According to DFT (r2SCAN), Ca$_{2}$PtAl$_{3}$ (R$\bar{3}$m) has a mean net atomic charge of Ca from Bader analysis of 1.30 e, a mean net atomic charge of Pt from Bader analysis of -2.76 e and a mean net atomic charge of Al from Bader analysis of 0.05 e. At the DFT (r2SCAN) level, YIrP (I4$_{1}$md) shows a mean net atomic charge of Y from Bader analysis of 1.84 e, a mean net atomic charge of Ir from Bader analysis of -1.15 e and a mean net atomic charge of P from Bader analysis of -0.69 e. According to DFT (r2SCAN), Ca$_{2}$Rh$_{3}$As (R$\bar{3}$m) has a mean net atomic charge of Ca from Bader analysis of 1.32 e, a mean net atomic charge of Rh from Bader analysis of -0.72 e and a mean net atomic charge of As from Bader analysis of -0.48 e. At the r2SCAN+rVV10 level, BaScBi$_{2}$ (C2/m) shows a mean net atomic charge of Ba from Bader analysis of 1.27 e, a mean net atomic charge of Sc from Bader analysis of 1.50 e and a mean net atomic charge of Bi from Bader analysis of -1.38 e. According to DFT (r2SCAN), FeZn$_{8}$ (I4/mmm) has a mean net atomic charge of Fe from Bader analysis of 0.10 e and a mean net atomic charge of Zn from Bader analysis of -0.01 e. According to r2SCAN+rVV10, Na$_{6}$MnTe$_{4}$ (P6$_{3}$mc) has a mean net atomic charge of Na from Bader analysis of 0.84 e, a mean net atomic charge of Mn from Bader analysis of 0.88 e and a mean net atomic charge of Te from Bader analysis of -1.48 e. At the DFT (r2SCAN) level, α-silver gallate (R$\bar{3}$m) shows a mean net atomic charge of Ag from Bader analysis of 0.52 e, a mean net atomic charge of Ga from Bader analysis of 1.99 e and a mean net atomic charge of O from Bader analysis of -1.26 e. According to DFT (r2SCAN), LiAc$_{4}$RhO$_{8}$ (Cmmm) has a mean net atomic charge of Li from Bader analysis of 0.91 e, a mean net atomic charge of Rh from Bader analysis of 1.06 e, a mean net atomic charge of Ac from Bader analysis of 2.23 e and a mean net atomic charge of O from Bader analysis of -1.36 e. According to r2SCAN+rVV10, C$_{11}$H$_{13}$Br$_{2}$N$_{3}$Ni (P$\bar{1}$) has a mean net atomic charge of N from Bader analysis of -1.01 e, a mean net atomic charge of H from Bader analysis of 0.07 e, a mean net atomic charge of Ni from Bader analysis of 1.06 e, a mean net atomic charge of C from Bader analysis of 0.20 e and a mean net atomic charge of Br from Bader analysis of -0.61 e. According to DFT (r2SCAN), CuPt$_{2}$Se$_{4}$ (Fd$\bar{3}$m) has a mean net atomic charge of Cu from Bader analysis of 0.42 e, a mean net atomic charge of Pt from Bader analysis of 0.19 e and a mean net atomic charge of Se from Bader analysis of -0.20 e. At the DFT (r2SCAN) level, BaLa$_{2}$FeS$_{5}$ (I4/mcm) shows a mean net atomic charge of Ba from Bader analysis of 1.53 e, a mean net atomic charge of La from Bader analysis of 1.88 e, a mean net atomic charge of Fe from Bader analysis of 1.04 e and a mean net atomic charge of S from Bader analysis of -1.27 e. At the DFT (r2SCAN) level, Ti$_{5}$Ga$_{6}$ (Immm) shows a mean net atomic charge of Ti from Bader analysis of 0.97 e and a mean net atomic charge of Ga from Bader analysis of -0.81 e. According to DFT (r2SCAN), KAc(SeO$_{3}$)$_{2}$ (R$\bar{3}$) has a mean net atomic charge of K from Bader analysis of 0.87 e, a mean net atomic charge of Ac from Bader analysis of 2.44 e, a mean net atomic charge of Se from Bader analysis of 2.01 e and a mean net atomic charge of O from Bader analysis of -1.22 e. According to DFT (r2SCAN), SrPdZrS3 (P21/m) has a mean net atomic charge of Sr from Bader analysis of 1.52 e, a mean net atomic charge of Pd from Bader analysis of -0.12 e, a mean net atomic charge of Zr from Bader analysis of 2.07 e and a mean net atomic charge of S from Bader analysis of -1.16 e. At the DFT (r2SCAN) level, CaAgSn$_{2}$ (P4/mmm) shows a mean net atomic charge of Ca from Bader analysis of 1.32 e, a mean net atomic charge of Ag from Bader analysis of -0.39 e and a mean net atomic charge of Sn from Bader analysis of -0.46 e. At the r2SCAN+U level, PbV$_{6}$O$_{11}$ (Cc) shows a mean net atomic charge of Pb from Bader analysis of 1.44 e, a mean net atomic charge of V from Bader analysis of 2.03 e and a mean net atomic charge of O from Bader analysis of -1.24 e. According to r2SCAN+rVV10, K2PbUTe4 (P2/m) has a mean net atomic charge of K from Bader analysis of 0.79 e, a mean net atomic charge of Pb from Bader analysis of 0.79 e, a mean net atomic charge of U from Bader analysis of 1.80 e and a mean net atomic charge of Te from Bader analysis of -1.05 e. According to DFT (r2SCAN), Sc$_{6}$AgIn$_{5}$ (Cmmm) has a mean net atomic charge of Sc from Bader analysis of 1.32 e, a mean net atomic charge of Ag from Bader analysis of -1.35 e and a mean net atomic charge of In from Bader analysis of -1.31 e. At the DFT (r2SCAN) level, Hf$_{2}$TiNi$_{2}$Pd$_{2}$P$_{4}$ (Pm) shows a mean net atomic charge of Hf from Bader analysis of 1.77 e, a mean net atomic charge of Ti from Bader analysis of 1.51 e, a mean net atomic charge of Ni from Bader analysis of -0.12 e, a mean net atomic charge of Pd from Bader analysis of -0.41 e and a mean net atomic charge of P from Bader analysis of -0.99 e. According to DFT (r2SCAN), Sc$_{4}$MgCu$_{5}$ (P4/mmm) has a mean net atomic charge of Sc from Bader analysis of 1.50 e, a mean net atomic charge of Mg from Bader analysis of 1.53 e and a mean net atomic charge of Cu from Bader analysis of -1.50 e. At the r2SCAN+rVV10 level, La$_{3}$YSc$_{3}$Se$_{8}$ (R$\bar{3}$m) shows a mean net atomic charge of La from Bader analysis of 1.55 e, a mean net atomic charge of Y from Bader analysis of 1.82 e, a mean net atomic charge of Sc from Bader analysis of 1.66 e and a mean net atomic charge of Se from Bader analysis of -1.43 e. According to DFT (r2SCAN), BaNiZn3 (Cmcm) has a mean net atomic charge of Ba from Bader analysis of 1.08 e, a mean net atomic charge of Ni from Bader analysis of -0.43 e and a mean net atomic charge of Zn from Bader analysis of -0.22 e. According to r2SCAN+rVV10, La$_{7}$Bi$_{3}$N$_{2}$ (I4/mmm) has a mean net atomic charge of La from Bader analysis of 1.27 e, a mean net atomic charge of Bi from Bader analysis of -1.76 e and a mean net atomic charge of N from Bader analysis of -1.81 e. According to DFT (r2SCAN), Y$_{2}$ScCu$_{4}$Ge$_{4}$ (Immm) has a mean net atomic charge of Y from Bader analysis of 1.66 e, a mean net atomic charge of Sc from Bader analysis of 1.57 e, a mean net atomic charge of Cu from Bader analysis of -0.25 e and a mean net atomic charge of Ge from Bader analysis of -0.97 e. At the r2SCAN+U level, AgCuPd$_{2}$F$_{8}$ (C2/m) shows a mean net atomic charge of Ag from Bader analysis of 1.00 e, a mean net atomic charge of Cu from Bader analysis of 1.47 e, a mean net atomic charge of Pd from Bader analysis of 1.35 e and a mean net atomic charge of F from Bader analysis of -0.65 e. According to DFT (r2SCAN), HoZnSn2 (P4/nmm) has a mean net atomic charge of Ho from Bader analysis of 1.45 e, a mean net atomic charge of Zn from Bader analysis of -0.19 e and a mean net atomic charge of Sn from Bader analysis of -0.63 e. According to DFT (r2SCAN), V$_{12}$Zn$_{3}$Ge (Pmmm) has a mean net atomic charge of V from Bader analysis of 0.39 e, a mean net atomic charge of Zn from Bader analysis of -1.09 e and a mean net atomic charge of Ge from Bader analysis of -1.45 e. At the r2SCAN+U level, AcNiF$_{6}$ (C2/m) shows a mean net atomic charge of Ni from Bader analysis of 1.75 e, a mean net atomic charge of Ac from Bader analysis of 2.55 e and a mean net atomic charge of F from Bader analysis of -0.72 e. At the r2SCAN+rVV10 level, C$_{10}$H$_{10}$F$_{4}$N$_{3}$NbO (Cc) shows a mean net atomic charge of Nb from Bader analysis of 3.03 e, a mean net atomic charge of C from Bader analysis of 0.30 e, a mean net atomic charge of O from Bader analysis of -1.11 e, a mean net atomic charge of N from Bader analysis of -1.35 e, a mean net atomic charge of H from Bader analysis of 0.20 e and a mean net atomic charge of F from Bader analysis of -0.71 e. According to r2SCAN+U, Sr$_{2}$BiFeO$_{6}$ (I4/m) has a mean net atomic charge of Sr from Bader analysis of 1.64 e, a mean net atomic charge of Bi from Bader analysis of 2.56 e, a mean net atomic charge of Fe from Bader analysis of 1.96 e and a mean net atomic charge of O from Bader analysis of -1.30 e. According to DFT (r2SCAN), Y6Rh5Zn (Immm) has a mean net atomic charge of Y from Bader analysis of 1.59 e, a mean net atomic charge of Rh from Bader analysis of -1.72 e and a mean net atomic charge of Zn from Bader analysis of -0.95 e. According to DFT (r2SCAN), Ba$_{6}$SrZr(BO$_{3}$)$_{6}$ (R$\bar{3}$) has a mean net atomic charge of Ba from Bader analysis of 1.63 e, a mean net atomic charge of Sr from Bader analysis of 1.66 e, a mean net atomic charge of Zr from Bader analysis of 2.71 e, a mean net atomic charge of B from Bader analysis of 2.39 e and a mean net atomic charge of O from Bader analysis of -1.58 e.